Computed values

Compound & Space group & Case & Functional & E$_{surf}$ [J/m2] \\
\hline
radium carbonate (100) surface & Pnma, No. 62 & - & r2SCAN+rVV10 & 0.54 \\
LuNi$_{3}$B$_{2}$ (100) surface & Cmmm, No. 65 & spin polarisation off & r2SCAN & 2.20 \\
Ga$_{2}$AlN$_{3}$ (100) surface & P$\bar{4}$m2, No. 115 & - & r2SCAN & 2.18 \\
Hf2Co & Fd-3m & (331) surface, no spin & r2SCAN & 2.09 \\